## RhPt3 (No. 139), (100) slab, thickness t = 5.8 Å
DFT (r2SCAN) results
remark: doubtful
density of states within about 0.2 eV of the Fermi energy: 1.746 states/eV per atom